Calculated properties

[r²SCAN molecular dynamics] H-terminated Si(100)-(2×1) (one H per dimer atom), recoil ejection of SiH from the surface, kick 25° from the outward normal at a random open azimuth to the group SiH as a whole, which has 3 Si-Si bonds to the surface and whose Si lies 1.39 Å below the highest atom, 1.18 nm² cell at 0 K, one trajectory after a recoil of 9.44 eV: upward displacement of the SiH after 8.13 fs = 0.57 angstrom, upward displacement of the SiH after 15.65 fs = 1.03 angstrom, upward displacement of the SiH after 26.82 fs = 1.56 angstrom, upward displacement of the SiH after 39.85 fs = 2.02 angstrom, upward displacement of the SiH after 60.15 fs = 2.51 angstrom, upward displacement of the SiH after 88.4 fs = 3.00 angstrom